Calculated properties

Zn5Sr6 [#71] | r2SCAN | bulk modulus B0: 24 GPa
half-Heusler SnAuEr | r2SCAN | bulk modulus B0: 94 GPa
Ta3Si [P42/n] | r2SCAN | bulk modulus B0: 221 GPa
Zn2CuCa2As3 [#194] | r2SCAN | bulk modulus B0: 68 GPa
Sc7NiI12 [#148] | r²SCAN+rVV10 | bulk modulus B0: 25 GPa
MgCu2-type Ru2Th | r2SCAN | bulk modulus B0: 178 GPa
InAgGe2O6 [#15] | r2SCAN | bulk modulus B0: 99 GPa
Ta2NbSe6 [C2/m] | r²SCAN+rVV10 | bulk modulus B0: 42 GPa
C10H16N2O4 [P21] | r²SCAN+rVV10 | bulk modulus B0: 12 GPa
CrV4Si3 [#140] | r2SCAN | bulk modulus B0: 190 GPa
Au2Sb [#63] | r2SCAN | bulk modulus B0: 106 GPa
CaCr2P2O8 [#2] | r²SCAN+U | bulk modulus B0: 82 GPa
Mg4HgS5 [R3m] | r2SCAN | bulk modulus B0: 59 GPa
CaFeRuGe2 [I-4m2] | r2SCAN | bulk modulus B0: 106 GPa
Rh3Ti2Y [#123] | r2SCAN | bulk modulus B0: 161 GPa
GaPt7Sr2P3 [#119] | r2SCAN | bulk modulus B0: 156 GPa
Au3Cu2Ta [#123] | r2SCAN | bulk modulus B0: 173 GPa
Pd3Ca2Sb2 [#12] | r2SCAN | bulk modulus B0: 77 GPa
AgRh4Ca2Sb3 [#115] | r2SCAN | bulk modulus B0: 110 GPa
K2RuONCl5 [Pnma] | r2SCAN | bulk modulus B0: 16 GPa
AlAg2Mg2 [#15] | r2SCAN | bulk modulus B0: 60 GPa
Ta2CuO6 [#71] | r2SCAN | bulk modulus B0: 204 GPa
Ta2La2O7F2 [#12] | r2SCAN | bulk modulus B0: 132 GPa
C11H17NO [#5] | r²SCAN+rVV10 | bulk modulus B0: 10 GPa